First-principles data

r²SCAN gives a free-standing 0.58 nm diameter [0001] nanowire of Ti (P63/mmc) (7 atoms per repeat, 300 K, current along the wire) (remark: not checked against measurements; partly reconstructed from the ideal cut; a lower magnetic state may have been missed; magnetic here, unlike the bulk, perhaps spuriously; gapped, so only thermal carriers conduct and the value is very unsure) a conductance in the ballistic limit of 0.0910 G₀, a specific ballistic conductance G$_{b}$/A of 0.0270 ×10¹⁵ S/m², a conductance per unit cross section relative to bulk in the ballistic limit of 0.0394 and a relative conductivity σ/σ$_{bulk}$ (constant-τ approximation, same τ for both) of 0.0127.
PBEsol + non-self-consistent spin-orbit coupling on rescaled r2SCAN geometries gives a freestanding [010]-oriented nanowire, 0.57 nm in diameter, of palladium monosilicide (PdSi) (Pnma, no. 62) (6 atoms per repeat, as Pd3Si3, 300 K, current along the wire) (remark: not checked against measurements; very sensitive to the Fermi level) a conductance in the ballistic limit of 1.33 G₀, a specific ballistic conductance G$_{b}$/A of 0.405 ×10¹⁵ S/m², a conductance per unit cross section relative to bulk in the ballistic limit of 0.822 and a relative conductivity σ/σ$_{bulk}$ (constant-τ approximation, same τ for both) of 0.416.
RPBE on rescaled r2SCAN geometries predicts that a free-standing 0.81 nm diameter [0001] nanowire of Pt2Al3 (P-3m1) (17 atoms per repeat, as Al10Pt7, 300 K, current along the wire) (remark: not checked against measurements) has a conductance in the ballistic limit of 4.95 G₀, a specific ballistic conductance G$_{b}$/A of 0.716 ×10¹⁵ S/m², a conductance per unit cross section relative to bulk in the ballistic limit of 2.22 and a relative conductivity σ/σ$_{bulk}$ (constant-τ approximation, same τ for both) of 1.40.
RPBE on rescaled r2SCAN geometries predicts that a freestanding [100]-oriented nanowire, 1.02 nm in diameter, of titanium monosilicide (TiSi) (Pnma, no. 62) (36 atoms per repeat, as Ti18Si18, 300 K, current along the wire) (remark: not checked against measurements; functionals differ widely on its moments) has a conductance in the ballistic limit of 1.60 G₀, a specific ballistic conductance G$_{b}$/A of 0.149 ×10¹⁵ S/m², a conductance per unit cross section relative to bulk in the ballistic limit of 0.614, a relative conductivity σ/σ$_{bulk}$ (constant-τ approximation, same τ for both) of 0.202 and a majority-spin fraction of the ballistic conductance of 47 %.
PBEsol on rescaled r2SCAN geometries gives a freestanding [100]-oriented nanowire, 2.04 nm in diameter, of elemental tantalum (Ta) (Im-3m, no. 229) (60 atoms per repeat, 300 K, current along the wire) (remark: not checked against measurements) a conductance in the ballistic limit of 53.0 G₀, a specific ballistic conductance G$_{b}$/A of 1.27 ×10¹⁵ S/m², a conductance per unit cross section relative to bulk in the ballistic limit of 0.687 and a relative conductivity σ/σ$_{bulk}$ (constant-τ approximation, same τ for both) of 0.507.
PBEsol + non-self-consistent spin-orbit coupling on rescaled r2SCAN geometries predicts that a freestanding [100]-oriented nanowire, 1.17 nm in diameter, of gold dialuminide (AuAl$_{2}$) (Fm-3m, no. 225) (36 atoms per repeat, as Al24Au12, 300 K, current along the wire) (remark: not checked against measurements; partly reconstructed from the ideal cut) has a conductance in the ballistic limit of 6.73 G₀, a specific ballistic conductance G$_{b}$/A of 0.482 ×10¹⁵ S/m², a conductance per unit cross section relative to bulk in the ballistic limit of 0.729 and a relative conductivity σ/σ$_{bulk}$ (constant-τ approximation, same τ for both) of 0.251.
RPBE on rescaled r2SCAN geometries predicts that a free-standing 1.66 nm diameter [10-10] nanowire of MoP (P-6m2) (84 atoms per repeat, as Mo42P42, 300 K, current along the wire) (remark: not checked against measurements; functionals differ widely on its moments) has a conductance in the ballistic limit of 4.91 G₀, a specific ballistic conductance G$_{b}$/A of 0.174 ×10¹⁵ S/m², a conductance per unit cross section relative to bulk in the ballistic limit of 0.291, a relative conductivity σ/σ$_{bulk}$ (constant-τ approximation, same τ for both) of 0.0457 and a majority-spin fraction of the ballistic conductance of 51 %.
PBEsol on rescaled r2SCAN geometries gives a freestanding [100]-oriented nanowire, 1.08 nm in diameter, of Sc-Al compound ScAl (Pm-3m, no. 221) (16 atoms per repeat, as Al8Sc8, 300 K, current along the wire) (remark: not checked against measurements; functionals differ widely on its moments; its moments gain little, and may vanish with more k-points) a ballistic conductance at E − E$_{F}$ = -0.2 eV of 7.82 G₀, a ballistic conductance at E − E$_{F}$ = -0.1 eV of 6.44 G₀, a ballistic conductance at E − E$_{F}$ = +0.1 eV of 9.74 G₀ and a ballistic conductance at E − E$_{F}$ = +0.2 eV of 7.71 G₀.
PBEsol on rescaled r2SCAN geometries gives a free-standing 2.03 nm diameter [110] nanowire of Al3Sc (Pm-3m) (110 atoms per repeat, as Al82Sc28, 300 K, current along the wire) (remark: not checked against measurements; a slightly lower magnetic state may exist) a conductance in the ballistic limit of 13.1 G₀, a specific ballistic conductance G$_{b}$/A of 0.314 ×10¹⁵ S/m², a conductance per unit cross section relative to bulk in the ballistic limit of 0.545 and a relative conductivity σ/σ$_{bulk}$ (constant-τ approximation, same τ for both) of 0.185.
PBEsol + non-self-consistent spin-orbit coupling on rescaled r2SCAN geometries predicts that a freestanding [0001]-oriented nanowire, 1.02 nm in diameter, of tantalum heminitride (Ta$_{2}$N) (P-3m1, no. 164) (30 atoms per repeat, as Ta20N10, 300 K, current along the wire) (remark: not checked against measurements; functionals differ widely on its moments; run without spin, though it may be magnetic) has a ballistic conductance at E − E$_{F}$ = -0.2 eV of 3.07 G₀, a ballistic conductance at E − E$_{F}$ = -0.1 eV of 2.73 G₀, a ballistic conductance at E − E$_{F}$ = +0.1 eV of 2.08 G₀ and a ballistic conductance at E − E$_{F}$ = +0.2 eV of 2.14 G₀.
PBEsol + non-self-consistent spin-orbit coupling on rescaled r2SCAN geometries predicts that a freestanding [2-1-10]-oriented nanowire, 0.87 nm in diameter, of dipalladium silicide (Pd$_{2}$Si) (P-62m, no. 189) (27 atoms per repeat, as Pd18Si9, 300 K, current along the wire) (remark: not checked against measurements; partly reconstructed from the ideal cut; very sensitive to the Fermi level) has a conductance in the ballistic limit of 3.15 G₀, a specific ballistic conductance G$_{b}$/A of 0.420 ×10¹⁵ S/m², a conductance per unit cross section relative to bulk in the ballistic limit of 1.20 and a relative conductivity σ/σ$_{bulk}$ (constant-τ approximation, same τ for both) of 0.985.
r²SCAN predicts that a freestanding [110]-oriented nanowire, 1.52 nm in diameter, of rhodium aluminide (RhAl) (Pm-3m, no. 221) (58 atoms per repeat, as Al29Rh29, 300 K, current along the wire) (remark: not checked against measurements; magnetic here, unlike the bulk, perhaps spuriously; its moments gain little, and may vanish with more k-points) has a ballistic conductance at E − E$_{F}$ = +0.2 eV of 8.65 G₀.
RPBE on rescaled r2SCAN geometries gives a free-standing 0.94 nm diameter [111] nanowire of OsSi (Pm-3m) (28 atoms per repeat, as Os14Si14, 300 K, current along the wire) (remark: not checked against measurements) a ballistic conductance at E − E$_{F}$ = -0.2 eV of 6.89 G₀, a ballistic conductance at E − E$_{F}$ = -0.1 eV of 7.46 G₀, a ballistic conductance at E − E$_{F}$ = +0.1 eV of 5.52 G₀ and a ballistic conductance at E − E$_{F}$ = +0.2 eV of 4.12 G₀.
r²SCAN gives a freestanding [001]-oriented nanowire, 0.98 nm in diameter, of ditantalum silicide (Ta$_{2}$Si) (I4/mcm, no. 140) (24 atoms per repeat, as Ta16Si8, 300 K, current along the wire) (remark: not checked against measurements; partly reconstructed from the ideal cut; magnetic here, unlike the bulk, perhaps spuriously; functionals differ widely on its moments) a conductance in the ballistic limit of 1.96 G₀, a specific ballistic conductance G$_{b}$/A of 0.200 ×10¹⁵ S/m², a conductance per unit cross section relative to bulk in the ballistic limit of 0.385, a relative conductivity σ/σ$_{bulk}$ (constant-τ approximation, same τ for both) of 0.189 and a majority-spin fraction of the ballistic conductance of 57 %.
r²SCAN predicts that a freestanding [110]-oriented nanowire, 0.58 nm in diameter, of triniobium aluminide (Nb$_{3}$Al) (Pm-3n, no. 223) (11 atoms per repeat, as Al3Nb8, 300 K, current along the wire) (remark: not checked against measurements; partly reconstructed from the ideal cut; magnetic here, unlike the bulk, perhaps spuriously; functionals differ widely on its moments; gapped, so only thermal carriers conduct and the value is very unsure) has a conductance in the ballistic limit of 0.102 G₀, a specific ballistic conductance G$_{b}$/A of 0.0299 ×10¹⁵ S/m², a conductance per unit cross section relative to bulk in the ballistic limit of 0.0299 and a relative conductivity σ/σ$_{bulk}$ (constant-τ approximation, same τ for both) of 0.0146.
PBEsol + non-self-consistent spin-orbit coupling on rescaled r2SCAN geometries gives a freestanding [0001]-oriented nanowire, 0.63 nm in diameter, of Pd-Al compound Pd$_{2}$Al$_{3}$ (P-3m1, no. 164) (10 atoms per repeat, as Al6Pd4, 300 K, current along the wire) (remark: not checked against measurements) a ballistic conductance at E − E$_{F}$ = -0.2 eV of 3.67 G₀, a ballistic conductance at E − E$_{F}$ = -0.1 eV of 0.797 G₀, a ballistic conductance at E − E$_{F}$ = +0.1 eV of 0.241 G₀ and a ballistic conductance at E − E$_{F}$ = +0.2 eV of 0.943 G₀.